DFT results

With DFT-r2SCAN, we obtain for trigonal Sn$_{3}$Cu$_{8}$Mg (P3m1, no. 156) a plasma frequency of 5.37 eV, a rms Fermi velocity of 7.81 ×10⁵ m/s, a resistivity times mean free path of 14.4 ×10⁻¹⁶ Ω m², a lowest plasma frequency of 5.11 eV, a highest plasma frequency of 5.85 eV and a resistivity times mean free path along best axis of 12.0 ×10⁻¹⁶ Ω m².
With DFT-r2SCAN, we obtain for LaRu2As2 (P4/nmm) a plasma frequency of 3.78 eV, a rms Fermi velocity of 3.98 ×10⁵ m/s, a resistivity times mean free path of 14.9 ×10⁻¹⁶ Ω m², a lowest plasma frequency of 2.54 eV, a highest plasma frequency of 4.27 eV and a resistivity times mean free path along best axis of 12.3 ×10⁻¹⁶ Ω m².
With DFT-r2SCAN, we obtain for tetragonal In$_{7}$Sr$_{2}$Si (P$\bar{4}$m2, no. 115) a plasma frequency of 4.07 eV, a rms Fermi velocity of 8.32 ×10⁵ m/s, a resistivity times mean free path of 27.7 ×10⁻¹⁶ Ω m², a lowest plasma frequency of 1.45 eV, a highest plasma frequency of 4.87 eV and a resistivity times mean free path along best axis of 19.8 ×10⁻¹⁶ Ω m².
Calculations on cubic SnVFe$_{2}$ (Fm$\bar{3}$m, no. 225) with DFT-r2SCAN yield a plasma frequency of 3.47 eV, a rms Fermi velocity of 3.74 ×10⁵ m/s and a resistivity times mean free path of 17.0 ×10⁻¹⁶ Ω m².
Calculations on orthorhombic Ag$_{3}$SbTe$_{4}$ (Pmn2$_{1}$, no. 31) with r2SCAN+rVV10 yield a plasma frequency of 0.29 eV, a rms Fermi velocity of 2.19 ×10⁵ m/s, a lowest plasma frequency of 0.24 eV, a highest plasma frequency of 0.38 eV and a resistivity times mean free path along best axis of 848 ×10⁻¹⁶ Ω m².
Calculations on orthorhombic Ni$_{2}$CaP$_{4}$ (Fddd, no. 70) with DFT-r2SCAN yield a plasma frequency of 3.01 eV, a rms Fermi velocity of 4.09 ×10⁵ m/s, a resistivity times mean free path of 23.2 ×10⁻¹⁶ Ω m², a lowest plasma frequency of 2.50 eV, a highest plasma frequency of 3.47 eV and a resistivity times mean free path along best axis of 16.8 ×10⁻¹⁶ Ω m².
Calculations on orthorhombic Ag$_{4}$Ba (Fmmm, no. 69) with DFT-r2SCAN yield a plasma frequency of 4.13 eV, a rms Fermi velocity of 8.60 ×10⁵ m/s, a resistivity times mean free path of 25.7 ×10⁻¹⁶ Ω m², a lowest plasma frequency of 2.75 eV, a highest plasma frequency of 4.68 eV and a resistivity times mean free path along best axis of 20.5 ×10⁻¹⁶ Ω m².
With DFT-r2SCAN, we obtain for trigonal Bi$_{2}$Hf$_{4}$AsP (P$\bar{3}$m1, no. 164) a plasma frequency of 2.35 eV, a rms Fermi velocity of 4.08 ×10⁵ m/s, a resistivity times mean free path of 42.1 ×10⁻¹⁶ Ω m², a lowest plasma frequency of 2.04 eV, a highest plasma frequency of 2.49 eV and a resistivity times mean free path along best axis of 36.9 ×10⁻¹⁶ Ω m².